DFT results

Cd₅S₂Se₃TeZn (space group Pm, no. 6)
functional: PET-MAD-S 1.6 (machine-learned potential)
bulk modulus K: 51 GPa

IrMn₂PtSn₂ (space group P4̄m2, no. 115)
functional: r2SCAN
bulk modulus K: 121 GPa

Ag₃Pd₃Pt₂ (space group Amm2, no. 38)
functional: PET-OMAD-S (machine-learned potential)
bulk modulus K: 172 GPa

Cd₄S₅SeZn₂ (space group P1, no. 1)
functional: r2SCAN
bulk modulus K: 64 GPa

BiIn₂NiPd (space group P3m1, no. 156)
functional: MACE-MPA-0 (machine-learned potential)
bulk modulus K: 75 GPa

MnPd₂Pt₂Zn₃ (space group Pmmm, no. 47)
functional: PBEsol
bulk modulus K: 182 GPa

AgRbS₂Zn (space group Cmme, no. 67)
functional: PET-MAD-S 1.6 (machine-learned potential)
bulk modulus K: 23 GPa

Pd3Ni3Ag2AuIn6 (space group R3)
functional: PET-OMat-S (machine-learned potential)
bulk modulus K: 97 GPa

AsBiBr₄Sb₂Sr₈ (space group Pm, no. 6)
functional: MACE-MPA-0 (machine-learned potential)
bulk modulus K: 20 GPa

Cu₂MnZn₆ (space group C2/m, no. 12)
functional: r2SCAN
remark: not the ground state
bulk modulus K: 108 GPa

HfN₅Ti₂Zr₂ (space group Immm, no. 71)
functional: PET-OMat-S (machine-learned potential)
bulk modulus K: 251 GPa

Hf3Ti2C5 (space group Immm)
functional: PBEsol
bulk modulus K: 256 GPa

Li2TlCl3 (space group Immm)
functional: PET-OMat-S (machine-learned potential)
bulk modulus K: 24 GPa

ordered Zr₅Mo₀.₅W₀.₅ (space group P1̄, no. 2)
functional: PBEsol
bulk modulus K: 104 GPa

Ga₂Sn₂Y₃ (space group C2/m, no. 12)
functional: PBEsol
bulk modulus K: 73 GPa

Al₈GaInP₈Sb₂ (space group C2, no. 5)
functional: PET-OMAD-S+D3(BJ) (machine-learned potential)
bulk modulus K: 78 GPa